Relaxed structures from a DFT study of these cases:
- P on Si's site with added H near the interface of SiO2 on the polar faces of 4H-SiC
- P on Si's site near the interface of SiO2 on the polar faces of 4H-SiC

They can include metastable forms and reference structures, such as a clean host or a free molecule. Learned potentials proposed many of the starting structures, and made any amorphous part.

A periodic cell (C91H9O63PSi119), relaxed in r2SCAN:
283
Lattice="11.0972 0 0 -0.4268 11.089 0 -0.8096 0.6209 25.9901" pbc="T T T"
C 4.051 4.629 0.496
C 4.923 1.624 0.625
C 3.164 7.626 0.639
C 7.942 1.043 0.726
C 1.868 2.379 0.748
C 0.956 5.299 0.719
C 6.144 6.861 0.701
C 8.26 9.028 0.694
C 2.301 10.558 0.748
C 10.833 0.111 0.758
C 9.992 3.051 0.776
C 7.015 3.888 0.776
C 9.167 6.065 0.81
C 0.167 8.287 0.797
C 5.289 9.811 0.773
Si 3.612 2.89 1.213
Si 2.74 5.849 1.158
Si 6.576 2.172 1.339
Si 5.721 5.128 1.289
Si 7.838 7.322 1.345
Si 4.866 8.083 1.332
Si 1.88 8.817 1.335
Si 7.016 10.321 1.257
Si 4.017 11.039 1.347
Si 1.442 0.658 1.368
Si 0.586 3.576 1.371
Si 8.719 4.316 1.384
Si -0.242 6.583 1.427
Si 9.965 9.498 1.368
Si 9.615 1.364 1.483
C 2.726 5.838 3.119
C 6.569 2.147 3.229
C 3.596 2.892 3.15
C 5.704 5.108 3.192
C 7.853 7.316 3.23
C 4.856 8.069 3.216
C 1.879 8.803 3.227
C 7.01 10.309 3.184
C 4.01 11.032 3.231
C 1.443 0.665 3.252
C 9.576 1.385 3.322
C 0.593 3.604 3.254
C 8.711 4.353 3.259
C -0.246 6.568 3.283
C 9.975 9.518 3.253
Si 3.158 1.174 3.845
Si 5.282 3.381 3.832
Si 2.315 4.119 3.809
Si 7.412 5.591 3.848
Si 4.422 6.337 3.815
Si 1.471 7.068 3.843
Si 6.568 8.568 3.83
Si 6.144 0.425 3.851
Si 0.184 1.891 3.912
Si 8.272 2.628 3.882
Si 10.42 4.84 3.885
Si 9.557 7.801 3.881
Si 3.58 9.304 3.856
Si 0.592 10.024 3.872
Si 8.7 10.748 3.889
C 6.136 0.412 5.747
C 5.278 3.374 5.737
C 2.308 4.119 5.728
C 7.409 5.59 5.743
C 4.419 6.337 5.723
C 1.46 7.069 5.743
C 6.558 8.561 5.732
C 3.149 1.168 5.754
C 0.167 1.893 5.792
C 8.264 2.626 5.767
C 10.411 4.846 5.768
C 9.553 7.803 5.768
C 3.572 9.3 5.754
C 0.587 10.027 5.77
C 8.692 10.751 5.774
Si 1.446 0.664 6.401
Si 9.546 1.39 6.384
Si 6.55 2.132 6.37
Si 3.577 2.887 6.38
Si 0.605 3.624 6.38
Si 8.694 4.355 6.369
Si 5.694 5.104 6.352
Si 2.726 5.837 6.375
Si -0.249 6.575 6.369
Si 7.832 7.323 6.356
Si 4.848 8.062 6.361
Si 1.87 8.795 6.383
Si 9.977 9.528 6.395
Si 6.981 10.273 6.387
Si 4 11.022 6.382
C 5.683 5.105 8.237
C 7.823 7.328 8.235
C 1.435 0.666 8.299
C 9.539 1.386 8.262
C 6.54 2.123 8.256
C 3.57 2.881 8.284
C 0.601 3.624 8.266
C 8.692 4.352 8.251
C 2.713 5.835 8.276
C -0.254 6.58 8.252
C 4.841 8.06 8.257
C 1.86 8.795 8.278
C 9.97 9.532 8.286
C 6.974 10.276 8.281
C 3.991 11.018 8.281
Si 6.951 3.854 8.833
Si 9.121 6.108 8.828
Si 7.833 0.915 8.912
Si 4.839 1.648 8.935
Si 1.866 2.397 8.93
Si 9.997 3.1 8.86
Si 3.988 4.604 8.913
Si 1.006 5.343 8.918
Si 6.12 6.825 8.872
Si 3.137 7.56 8.905
Si 0.152 8.299 8.909
Si 8.255 9.043 8.899
Si 5.265 9.782 8.908
Si 2.289 10.519 8.917
Si 10.389 11.259 8.919
C 10.001 3.085 10.73
C 6.938 3.845 10.685
C 9.112 6.114 10.68
C 7.83 0.919 10.822
C 1.856 2.404 10.842
C 3.982 4.606 10.824
C 0.993 5.341 10.842
C 6.112 6.823 10.764
C 3.128 7.561 10.804
C 0.138 8.294 10.814
C 8.247 9.042 10.8
C 5.258 9.78 10.809
C 2.279 10.519 10.811
C -0.72 11.262 10.826
C 4.831 1.647 10.866
Si 8.681 4.349 11.111
Si 1.424 0.668 11.425
Si 6.557 2.159 11.445
Si 5.718 5.089 11.377
Si -0.319 6.561 11.417
Si 7.817 7.298 11.368
Si 4.84 8.052 11.422
Si 1.849 8.795 11.428
Si 9.954 9.533 11.426
Si 6.964 10.273 11.428
Si 9.53 1.412 11.474
Si 3.552 2.897 11.505
Si 0.553 3.614 11.475
Si 2.711 5.844 11.461
Si 3.979 10.993 11.479
C 8.684 4.34 12.84
C 1.423 0.666 13.283
C 5.757 5.075 13.253
C 7.802 7.29 13.264
C 4.864 8.046 13.317
C 1.831 8.791 13.31
C 9.947 9.541 13.34
C 6.95 10.25 13.307
C 6.571 2.171 13.371
C 0.51 3.619 13.44
C 2.725 5.863 13.374
C -0.369 6.543 13.356
C 3.978 10.974 13.405
C 9.518 1.427 13.482
C 3.532 2.915 13.47
Si 7.558 5.432 13.8
Si 9.477 7.816 13.84
Si 8.291 2.874 13.9
Si 10.135 4.779 13.875
Si 4.511 6.301 13.92
Si 1.369 7.079 13.929
Si 0.577 10.039 13.921
Si 6.117 0.432 13.98
Si 3.12 1.137 13.973
Si 0.177 1.858 14.027
Si 5.299 3.408 13.96
P 6.544 8.524 13.994
Si 3.526 9.209 14.038
Si 8.636 10.741 13.992
Si 2.204 4.193 14.07
C 8.645 4.42 15.167
H 1.209 7.157 15.382
O 4.797 6.172 15.538
O 6.059 0.506 15.591
O 2.935 1.002 15.6
O 5.501 3.639 15.578
O 9.257 7.912 15.595
O 3.348 8.929 15.646
O 0.624 10.201 15.565
O 8.589 10.444 15.624
O 0.416 1.646 15.68
O 1.983 4.488 15.686
H 9.497 7.15 16.148
Si 1.521 0.528 16.259
H 8.603 4.44 16.254
Si 5.203 4.929 16.518
Si 8.331 9.142 16.547
O 6.884 8.638 16.879
Si 6.251 0.909 17.146
H 10.425 1.755 17.09
Si 2.427 5.148 17.118
O 2.489 6.76 17.09
Si 3.181 8.246 17.145
O 7.476 1.971 17.268
O 3.907 4.579 17.413
O 6.32 5.278 17.625
O 4.908 1.648 17.694
O 4.642 8.171 17.77
O 1.249 11.497 17.848
O 10.009 1.493 17.923
O 9.215 9.023 17.891
O 2.139 9.103 18.046
O 6.179 10.676 17.958
O 1.532 4.592 18.344
Si 8.646 2.211 18.364
Si 5.912 9.066 18.365
O 8.865 3.826 18.48
O 9.1 6.512 18.671
Si 1.592 10.326 18.961
Si 8.623 8.034 19.075
Si 4.617 2.276 19.166
Si 5.951 5.103 19.242
O 3.045 2.626 19.337
O 7.042 8.225 19.27
O 5.503 3.574 19.483
Si 8.805 5.113 19.462
Si 1.925 3.724 19.676
H 4.943 6.057 19.69
O 8.199 1.535 19.765
O 5.041 9.547 19.756
O 0.22 10.064 19.765
O 7.324 5.279 20.081
O 2.685 10.67 20.103
O 5.108 1.168 20.219
O 0.573 3.007 20.207
O 9.354 8.459 20.435
Si 4.279 10.706 20.507
O 9.857 4.884 20.659
O 2.45 4.706 20.883
Si -0.86 9.722 20.91
Si 8.711 1.182 21.254
Si -0.471 3.609 21.304
O 9.276 10.979 21.265
O 9.585 2.469 21.735
O 1.058 6.741 21.784
O 4.676 10.601 22.092
O 7.411 0.962 22.212
Si 1.664 5.285 22.182
O -0.112 9.136 22.229
O 0.441 4.237 22.511
Si 0.216 7.672 22.808
Si 5.659 11.507 23.006
O 9.967 6.837 23.216
O 2.553 5.519 23.513
O 5.181 1.521 23.755
O 8.818 4.474 24.089
O 1.151 7.864 24.122
O 4.14 3.694 24.221
O 9.734 2.037 24.321
O 5.091 5.991 24.317
O 3.937 8.189 24.279
O 6.673 8.25 24.282
O 2.366 10.108 24.327
O 8.713 10.369 24.334
O 6.172 10.672 24.289
O -0.013 11.267 24.328
O 2.612 1.587 24.36
Si 9.579 5.89 24.462
Si 3.694 5.168 24.603
Si 4.084 2.184 24.714
Si 5.319 7.516 24.821
Si 2.445 8.561 24.784
Si 7.309 9.677 24.826
Si 1.488 11.322 24.891
Si 9.617 11.633 24.882
Si 8.769 3.134 25.035
O 7.404 2.164 25.317
O -0.114 5.647 25.284
O 8.536 6.768 25.353
H 0.972 3.009 25.643
H 6.236 4.497 25.672
H -0.664 8.862 25.692
H 4.451 10.44 25.67

A periodic cell (C91H9O63PSi119), relaxed in r2SCAN:
283
Lattice="11.0972 0 0 -0.4268 11.089 0 -0.8096 0.6209 25.9901" pbc="T T T"
C 4.054 4.631 0.496
C 4.929 1.624 0.625
C 3.167 7.63 0.641
C 7.945 1.047 0.73
C 1.871 2.383 0.749
C 0.958 5.303 0.721
C 6.147 6.864 0.703
C 8.262 9.034 0.695
C 2.305 10.562 0.748
C 10.836 0.116 0.76
C 9.994 3.056 0.778
C 7.018 3.893 0.779
C 9.169 6.07 0.814
C 0.17 8.292 0.798
C 5.293 9.815 0.774
Si 3.616 2.892 1.213
Si 2.742 5.853 1.158
Si 6.579 2.176 1.343
Si 5.724 5.132 1.292
Si 7.84 7.327 1.348
Si 4.869 8.087 1.335
Si 1.883 8.822 1.337
Si 7.019 10.326 1.26
Si 4.021 11.043 1.349
Si 1.445 0.663 1.37
Si 0.589 3.58 1.374
Si 8.721 4.321 1.388
Si -0.24 6.588 1.429
Si 9.967 9.504 1.37
Si 9.617 1.369 1.486
C 2.728 5.844 3.119
C 6.571 2.154 3.232
C 3.599 2.897 3.15
C 5.706 5.114 3.194
C 7.855 7.323 3.232
C 4.858 8.076 3.218
C 1.881 8.809 3.228
C 7.012 10.316 3.186
C 4.013 11.038 3.233
C 1.446 0.671 3.254
C 9.578 1.391 3.324
C 0.595 3.611 3.256
C 8.713 4.36 3.262
C -0.244 6.575 3.285
C 9.977 9.524 3.254
Si 3.161 1.18 3.847
Si 5.284 3.388 3.835
Si 2.317 4.126 3.811
Si 4.424 6.343 3.818
Si 1.474 7.075 3.845
Si 6.569 8.575 3.833
Si 6.146 0.432 3.854
Si 0.186 1.898 3.914
Si 8.274 2.635 3.885
Si 10.422 4.847 3.887
Si 7.414 5.598 3.851
Si 9.559 7.808 3.884
Si 3.582 9.31 3.859
Si 0.594 10.03 3.874
Si 8.702 10.755 3.892
C 6.138 0.42 5.75
C 5.28 3.383 5.738
C 2.311 4.128 5.729
C 7.411 5.6 5.745
C 4.42 6.346 5.725
C 1.461 7.078 5.745
C 6.559 8.57 5.734
C 3.151 1.176 5.755
C 0.169 1.902 5.794
C 8.266 2.635 5.769
C 10.412 4.855 5.77
C 9.555 7.813 5.769
C 3.573 9.309 5.756
C 0.588 10.036 5.772
C 8.693 10.76 5.777
Si 1.448 0.673 6.403
Si 9.547 1.4 6.386
Si 6.553 2.141 6.373
Si 3.579 2.896 6.382
Si 0.607 3.634 6.382
Si 8.696 4.365 6.371
Si 5.695 5.113 6.354
Si 2.727 5.846 6.377
Si -0.248 6.585 6.373
Si 7.833 7.332 6.36
Si 4.85 8.072 6.364
Si 1.872 8.804 6.386
Si 9.978 9.537 6.398
Si 6.983 10.283 6.391
Si 4.003 11.03 6.385
C 5.684 5.115 8.237
C 7.824 7.34 8.237
C 1.437 0.677 8.299
C 9.54 1.398 8.264
C 6.542 2.133 8.259
C 3.571 2.892 8.285
C 0.602 3.636 8.268
C 8.693 4.363 8.252
C 2.713 5.846 8.278
C -0.253 6.592 8.254
C 4.842 8.072 8.259
C 1.86 8.806 8.281
C 9.971 9.544 8.288
C 6.976 10.288 8.285
C 3.993 11.028 8.284
Si 6.952 3.865 8.835
Si 9.123 6.121 8.831
Si 7.835 0.926 8.916
Si 4.841 1.659 8.936
Si 1.867 2.409 8.93
Si 9.998 3.112 8.861
Si 3.989 4.616 8.915
Si 1.007 5.357 8.922
Si 6.12 6.836 8.874
Si 3.138 7.572 8.908
Si 0.152 8.311 8.915
Si 8.256 9.055 8.904
Si 5.269 9.793 8.914
Si 2.29 10.53 8.919
Si 10.391 11.271 8.92
C 10.002 3.1 10.732
C 6.938 3.857 10.687
C 9.112 6.128 10.681
C 7.833 0.93 10.83
C 1.856 2.418 10.841
C 3.982 4.619 10.825
C 0.991 5.358 10.844
C 6.111 6.834 10.762
C 3.128 7.575 10.806
C 0.136 8.31 10.82
C 8.248 9.056 10.804
C 5.265 9.793 10.819
C 2.281 10.532 10.813
C -0.718 11.277 10.826
C 4.833 1.659 10.866
Si 8.681 4.365 11.114
Si 1.426 0.683 11.424
Si 6.558 2.173 11.446
Si 5.719 5.102 11.379
Si -0.323 6.578 11.433
Si 7.817 7.309 11.373
Si 4.842 8.062 11.425
Si 1.848 8.807 11.432
Si 9.953 9.55 11.433
Si 6.972 10.284 11.441
Si 9.535 1.429 11.47
Si 3.551 2.91 11.502
Si 0.553 3.633 11.476
Si 2.71 5.858 11.463
Si 3.981 11.005 11.479
C 8.685 4.357 12.841
C 1.428 0.682 13.284
C 5.756 5.085 13.255
C 7.799 7.3 13.253
C 4.864 8.056 13.319
C 1.829 8.806 13.313
C 9.946 9.567 13.342
C 6.963 10.262 13.339
C 6.572 2.182 13.372
C 0.509 3.641 13.438
C 2.723 5.879 13.374
C -0.377 6.568 13.359
C 3.982 10.984 13.402
C 9.525 1.452 13.5
C 3.53 2.926 13.465
Si 7.561 5.454 13.803
Si 8.288 2.901 13.903
Si 10.13 4.811 13.885
Si 4.508 6.309 13.92
Si 1.357 7.091 13.936
Si 9.46 7.836 13.913
Si 0.575 10.053 13.918
Si 6.114 0.447 13.982
Si 3.126 1.148 13.964
Si 0.194 1.886 14.023
Si 5.295 3.418 13.954
P 6.549 8.514 14.002
Si 3.526 9.216 14.036
Si 8.656 10.77 13.966
Si 2.203 4.21 14.066
C 8.638 4.428 15.167
H 1.22 7.17 15.388
O 4.788 6.172 15.54
O 9.222 7.961 15.528
O 6.051 0.524 15.593
O 2.954 0.998 15.595
O 5.472 3.629 15.576
O 3.355 8.934 15.645
O 0.613 10.226 15.564
O 0.45 1.679 15.685
O 1.98 4.494 15.684
O 8.628 10.516 15.737
Si 1.543 0.538 16.255
H 8.603 4.475 16.251
H 8.834 11.291 16.397
Si 5.188 4.922 16.514
Si 8.404 8.936 16.529
O 6.904 8.635 16.883
H 10.387 1.777 16.962
Si 2.414 5.151 17.119
O 2.487 6.762 17.105
Si 3.189 8.243 17.139
Si 6.127 0.885 17.165
O 9.66 1.319 17.426
O 7.231 2.061 17.388
O 3.893 4.579 17.416
O 6.315 5.245 17.618
O 4.737 1.531 17.7
O 4.65 8.164 17.764
O 9.233 8.969 17.913
O 6.159 10.668 17.943
O 1.214 11.503 17.852
O 2.145 9.116 18.024
Si 8.549 2.171 18.3
O 1.517 4.574 18.339
Si 5.934 9.045 18.354
O 8.986 3.725 18.474
O 9.084 6.448 18.717
Si 1.587 10.317 18.952
Si 8.637 7.98 19.09
Si 4.543 2.218 19.164
Si 5.941 5.032 19.225
O 7.054 8.194 19.272
O 2.981 2.574 19.357
O 5.434 3.519 19.427
Si 8.822 5.033 19.456
O 8.316 1.423 19.705
Si 1.89 3.701 19.672
H 4.981 6.016 19.714
O 5.062 9.528 19.755
O 0.213 10.054 19.756
O 7.328 5.101 20.053
O 2.685 10.644 20.096
O 5.099 1.142 20.219
O 0.532 2.974 20.185
O 9.37 8.415 20.451
Si 4.281 10.673 20.504
O 9.845 4.84 20.683
O 2.427 4.668 20.881
Si -0.844 9.679 20.914
Si 8.728 1.123 21.242
Si -0.485 3.565 21.316
O 9.291 10.928 21.296
O 9.568 2.424 21.735
O 1.052 6.695 21.792
O 4.664 10.573 22.093
O 7.397 0.924 22.157
Si 1.656 5.241 22.191
O -0.072 9.109 22.224
O 0.44 4.181 22.517
Si 0.23 7.645 22.814
Si 5.654 11.489 22.988
O 9.969 6.832 23.222
O 2.551 5.477 23.515
O 5.184 1.512 23.735
O 8.814 4.475 24.09
O 1.17 7.839 24.123
O 4.176 3.692 24.231
O 9.729 2.041 24.323
O 5.088 5.998 24.314
O 3.943 8.2 24.282
O 6.676 8.254 24.284
O 2.355 10.105 24.324
O 8.72 10.371 24.337
O 6.183 10.677 24.278
O -0.01 11.281 24.326
O 2.625 1.588 24.358
Si 9.575 5.89 24.468
Si 3.702 5.16 24.606
Si 4.1 2.179 24.71
Si 5.322 7.521 24.823
Si 2.449 8.561 24.787
Si 7.314 9.68 24.827
Si 1.491 11.328 24.891
Si 9.62 11.638 24.885
Si 8.766 3.137 25.039
O 7.4 2.17 25.32
O -0.117 5.646 25.288
O 8.534 6.77 25.356
H 0.974 3.013 25.644
H 6.239 4.502 25.675
H -0.662 8.867 25.693
H 4.455 10.444 25.67

A periodic cell (C91H9O63PSi119), relaxed in r2SCAN:
283
Lattice="11.0972 0 0 -0.4268 11.089 0 -0.8096 0.6209 25.9901" pbc="T T T"
C 4.053 4.618 0.492
C 4.926 1.611 0.612
C 3.162 7.622 0.635
C 7.938 1.039 0.723
C 1.864 2.375 0.745
C 0.954 5.294 0.716
C 6.141 6.856 0.701
C 8.254 9.027 0.691
C 2.297 10.553 0.744
C 10.83 0.107 0.756
C 9.987 3.048 0.772
C 7.013 3.884 0.778
C 9.165 6.062 0.807
C 0.163 8.284 0.795
C 5.287 9.806 0.771
Si 3.612 2.881 1.205
Si 2.739 5.843 1.152
Si 6.573 2.167 1.337
Si 5.72 5.123 1.291
Si 7.834 7.319 1.343
Si 4.862 8.079 1.331
Si 1.876 8.813 1.333
Si 7.012 10.318 1.257
Si 4.015 11.034 1.344
Si 1.438 0.655 1.366
Si 0.582 3.572 1.369
Si 8.716 4.314 1.383
Si -0.245 6.58 1.425
Si 9.96 9.495 1.366
Si 9.611 1.361 1.48
C 3.593 2.89 3.145
C 2.723 5.836 3.115
C 6.564 2.147 3.228
C 5.7 5.108 3.192
C 7.849 7.316 3.229
C 4.852 8.069 3.215
C 1.875 8.802 3.225
C 7.005 10.309 3.183
C 4.006 11.031 3.229
C 1.439 0.665 3.25
C 9.571 1.385 3.319
C 0.588 3.604 3.252
C 8.707 4.354 3.258
C -0.249 6.568 3.281
C 9.97 9.518 3.251
Si 3.154 1.174 3.844
Si 5.278 3.382 3.832
Si 2.311 4.119 3.806
Si 7.409 5.592 3.848
Si 4.417 6.337 3.815
Si 1.468 7.068 3.841
Si 6.563 8.569 3.829
Si 6.14 0.426 3.85
Si 0.179 1.892 3.911
Si 8.267 2.629 3.881
Si 10.416 4.84 3.885
Si 9.553 7.801 3.881
Si 3.576 9.304 3.855
Si 0.588 10.024 3.87
Si 8.696 10.749 3.888
C 6.13 0.417 5.747
C 5.272 3.378 5.737
C 2.303 4.123 5.726
C 7.404 5.595 5.743
C 4.413 6.341 5.723
C 1.455 7.073 5.742
C 6.553 8.565 5.731
C 3.143 1.173 5.752
C 0.162 1.898 5.791
C 8.259 2.631 5.766
C 10.405 4.85 5.768
C 9.548 7.807 5.767
C 3.567 9.304 5.753
C 0.582 10.031 5.769
C 8.686 10.756 5.773
Si 1.44 0.669 6.4
Si 9.54 1.396 6.384
Si 6.545 2.138 6.371
Si 3.571 2.892 6.38
Si 0.599 3.629 6.381
Si 8.689 4.36 6.371
Si 5.688 5.109 6.352
Si 2.72 5.841 6.375
Si -0.255 6.579 6.371
Si 7.827 7.328 6.357
Si 4.843 8.067 6.36
Si 1.865 8.8 6.383
Si 9.971 9.533 6.395
Si 6.976 10.279 6.388
Si 3.995 11.027 6.381
C 5.677 5.113 8.238
C 7.817 7.337 8.235
C 1.429 0.675 8.297
C 9.533 1.396 8.262
C 6.534 2.133 8.258
C 3.563 2.89 8.285
C 0.595 3.634 8.269
C 8.685 4.36 8.253
C 2.706 5.842 8.278
C -0.259 6.587 8.253
C 4.834 8.068 8.257
C 1.853 8.803 8.277
C 9.964 9.541 8.284
C 6.968 10.286 8.281
C 3.984 11.027 8.28
Si 6.944 3.865 8.837
Si 9.115 6.118 8.831
Si 7.828 0.925 8.914
Si 4.833 1.657 8.933
Si 1.859 2.406 8.93
Si 9.99 3.109 8.864
Si 3.982 4.614 8.915
Si 1.001 5.354 8.925
Si 6.114 6.835 8.873
Si 3.129 7.569 8.904
Si 0.143 8.307 8.911
Si 8.249 9.053 8.901
Si 5.259 9.791 8.907
Si 2.281 10.528 8.915
Si 10.382 11.268 8.92
C 9.993 3.098 10.735
C 6.928 3.861 10.694
C 9.105 6.127 10.681
C 7.824 0.932 10.824
C 1.848 2.416 10.843
C 3.977 4.619 10.833
C 6.104 6.836 10.766
C 3.119 7.572 10.805
C 0.127 8.306 10.811
C 8.24 9.055 10.797
C 5.252 9.794 10.809
C 2.27 10.531 10.808
C -0.727 11.275 10.823
C 4.825 1.659 10.864
C 0.988 5.356 10.854
Si 8.676 4.365 11.118
Si 1.414 0.679 11.425
Si 6.552 2.173 11.444
Si 5.711 5.108 11.383
Si -0.331 6.579 11.434
Si 7.814 7.314 11.376
Si 4.832 8.066 11.411
Si 1.833 8.807 11.422
Si 9.945 9.547 11.437
Si 6.962 10.285 11.43
Si 9.525 1.423 11.483
Si 3.543 2.906 11.501
Si 0.544 3.628 11.482
Si 2.707 5.859 11.467
Si 3.969 11.006 11.473
C 8.677 4.358 12.845
C 1.416 0.681 13.283
C 5.749 5.101 13.284
C 7.794 7.308 13.257
C 4.852 8.072 13.316
C 1.815 8.805 13.3
C 9.94 9.561 13.328
C 6.947 10.267 13.307
C 6.564 2.191 13.37
C 0.504 3.635 13.447
C 2.729 5.882 13.413
C -0.383 6.564 13.355
C 3.969 10.99 13.399
C 9.509 1.441 13.489
C 3.526 2.926 13.469
Si 7.573 5.464 13.814
Si 8.291 2.893 13.906
Si 5.288 3.419 13.944
Si 10.127 4.811 13.887
Si 4.514 6.343 13.882
Si 1.337 7.1 13.937
Si 9.461 7.842 13.935
Si 0.553 10.051 13.914
Si 6.114 0.445 13.97
Si 3.109 1.147 13.971
Si 0.167 1.87 14.03
P 6.546 8.543 13.981
Si 3.497 9.234 14.013
Si 8.638 10.746 14.024
Si 2.197 4.194 14.072
C 8.639 4.428 15.172
H 1.185 7.184 15.386
O 9.239 7.926 15.548
O 6.043 0.537 15.577
O 2.933 1.014 15.601
O 5.475 3.676 15.571
O 4.993 6.283 15.644
O 3.305 8.933 15.626
O 0.631 10.206 15.56
O 8.567 10.456 15.645
O 0.416 1.652 15.684
O 2.003 4.463 15.698
Si 1.518 0.53 16.255
H 8.616 4.472 16.258
H 5.045 7.122 16.273
Si 8.434 9.027 16.472
Si 5.261 4.863 16.612
O 6.936 8.606 16.85
Si 6.272 0.908 17.131
H 10.43 1.759 17.077
Si 2.407 5.137 17.125
O 2.482 6.751 17.058
Si 3.134 8.251 17.117
O 7.505 1.957 17.267
O 3.911 4.624 17.426
O 4.696 8.05 17.539
O 4.945 1.693 17.675
O 6.348 5.222 17.721
O 1.264 11.476 17.844
O 10.05 1.526 17.936
O 9.214 9.017 17.899
O 6.154 10.652 17.916
O 2.185 9.093 18.09
Si 5.948 9.024 18.254
Si 8.667 2.203 18.373
O 1.546 4.574 18.362
O 8.848 3.816 18.529
O 9.069 6.497 18.741
Si 1.58 10.324 18.978
Si 8.614 8.036 19.062
Si 4.627 2.238 19.171
O 3.054 2.593 19.331
O 7.017 8.221 19.253
Si 5.97 5.059 19.352
Si 8.813 5.102 19.515
O 5.484 3.541 19.557
O 4.895 9.444 19.562
Si 1.937 3.691 19.69
O 8.215 1.495 19.758
H 4.965 6.034 19.759
O 0.203 10.044 19.755
O 2.661 10.658 20.134
O 5.129 1.082 20.16
O 0.588 2.974 20.221
O 7.339 5.224 20.183
O 9.306 8.473 20.447
Si 4.28 10.621 20.434
O 9.895 4.871 20.684
O 2.467 4.672 20.893
Si -0.871 9.705 20.91
Si 8.719 1.165 21.255
Si -0.455 3.583 21.319
O 9.297 10.977 21.293
O 9.58 2.46 21.735
O 1.071 6.705 21.789
O 4.761 10.496 21.999
O 7.409 0.95 22.2
Si 1.677 5.252 22.193
O -0.099 9.107 22.211
O 0.464 4.196 22.527
Si 0.225 7.648 22.801
Si 5.654 11.457 22.96
O 9.972 6.821 23.211
O 2.569 5.485 23.519
O 5.121 1.448 23.682
O 8.812 4.468 24.085
O 1.16 7.85 24.114
O 4.19 3.674 24.219
O 9.719 2.029 24.32
O 5.097 5.985 24.315
O 3.938 8.186 24.276
O 6.673 8.241 24.283
O 2.362 10.106 24.322
O 8.706 10.364 24.332
O 6.162 10.656 24.268
O -0.02 11.261 24.324
O 2.597 1.592 24.359
Si 9.576 5.882 24.46
Si 3.714 5.143 24.606
Si 4.088 2.158 24.69
Si 5.318 7.51 24.821
Si 2.446 8.557 24.78
Si 7.303 9.672 24.822
Si 1.481 11.32 24.887
Si 9.611 11.627 24.881
Si 8.756 3.129 25.031
O 7.383 2.166 25.311
O -0.116 5.641 25.282
O 8.536 6.764 25.35
H 0.967 3.005 25.64
H 6.235 4.496 25.674
H -0.669 8.859 25.69
H 4.449 10.435 25.667
